Calculated properties

compound, symmetry, system, theory, remark, result
TiN, P63/mmc, -, GGA-PBE, -, average DOS within approximately ±0.4 eV of the Fermi level 0.451 states/eV per atom
trigonal NbMoS4, P-3m1, +1.6% isotropic strain within the (0001) plane, optB88-vdW, "doubtful: the average over energy may be far from the value at the Fermi level itself, and can even change the other way", average DOS within approximately ±0.4 eV of the Fermi level 0.365 states/eV per atom
delta-MoN, P63mc, started as P63mc, GGA-PBEsol, -, average DOS within approximately ±0.4 eV of the Fermi level 0.404 states/eV per atom
Cd4InGaO6, P2/m, -, GGA-PBE, -, average DOS within approximately ±0.4 eV of the Fermi level 0.173 states/eV per atom
trigonal ordered Ta0.5Nb0.5N, P3m1, "+2% [11-20] uniaxial strain, lateral dimensions fixed", GGA-PBEsol, -, average DOS within approximately ±0.4 eV of the Fermi level 0.201 states/eV per atom; ΔE vs. the undeformed cell 8.167 meV/atom; stress along the uniaxial loading direction (positive for tension) 12.28 GPa
monoclinic HfNbSi2O8, P2, -, GGA-PBE, doubtful, average DOS within approximately ±0.4 eV of the Fermi level 0.310 states/eV per atom
rhombohedral LaRh3, R-3m, -, GGA-PBEsol, -, average DOS within approximately ±0.4 eV of the Fermi level 0.941 states/eV per atom
cubic AuInCr4S8, F-43m, FM, PBE+rVV10L, -, average DOS within approximately ±0.4 eV of the Fermi level 0.094 states/eV per atom; spin polarization ratio near the Fermi energy 31.89 %; maximum local spin moment 2.919 μ_B
orthorhombic TaW3S8, Pmm2, at p = 8 GPa, GFN1-xTB (tight binding), -, average DOS within approximately ±0.4 eV of the Fermi level 0.278 states/eV per atom
Ti3AlC2, P63/mmc, +1% biaxial strain in the (0001) plane, GGA-PBEsol, -, average DOS within approximately ±0.4 eV of the Fermi level 0.320 states/eV per atom; ΔE vs. the undeformed cell 3.128 meV/atom; mean in-plane stress σ_∥ (positive = tensile) 4.015 GPa
RhPtPb4, Cmme, -, DFT-LDA, doubtful, average DOS within approximately ±0.4 eV of the Fermi level 0.529 states/eV per atom
NbTi3O8, C2/m, +1.2% uniaxial strain along [100], revPBE, doubtful, average DOS within approximately ±0.4 eV of the Fermi level 0.362 states/eV per atom
orthorhombic Fe3Co2Ni7, Pmmm, "under biaxial strain of -3% in the (001) plane, other dimensions fixed", GGA-PBE, -, average DOS within approximately ±0.4 eV of the Fermi level 0.800 states/eV per atom; spin polarization ratio near the Fermi energy -51.05 %; maximum local spin moment 2.726 μ_B; ΔE vs. the undeformed cell 29.80 meV/atom; mean in-plane stress σ_∥ (positive = tensile) -15.37 GPa
hexagonal Ti2MoAlC2, P63mc, -1% isotropic strain within the (11-20) plane, r²SCAN, -, average DOS within approximately ±0.4 eV of the Fermi level 0.330 states/eV per atom; ΔE vs. the undeformed cell 3.424 meV/atom; mean in-plane stress σ_∥ (positive = tensile) -4.392 GPa
monoclinic Sn2Ge3Si7, Cm, "+3% [001] uniaxial strain, lateral dimensions fixed", r²SCAN, -, average DOS within approximately ±0.4 eV of the Fermi level 0.163 states/eV per atom; ΔE vs. the undeformed cell 9.980 meV/atom; stress along the uniaxial loading direction (positive for tension) 4.631 GPa
rhombohedral CaMn4O8, R-3m, -1% isotropic strain within the (0001) plane, GGA-PBEsol, -, average DOS within approximately ±0.4 eV of the Fermi level 0.373 states/eV per atom; spin polarization ratio near the Fermi energy -99.27 %; maximum local spin moment 2.111 μ_B; ΔE vs. the undeformed cell 2.460 meV/atom; mean in-plane stress σ_∥ (positive = tensile) -3.347 GPa